Computed values

aqueous [Ga(C3H2O4)3]³⁻, octahedral, singlet, ligand bound by 6 carboxyl O; ligand, in any protonation state: malonate
functional: ωB97M-V/SMD//B3LYP-D4 with no outer waters
IAO-derived charge on the gallium atom: 1.22 e
mean intrinsic atomic orbital charge per malonate ligand: -1.41 e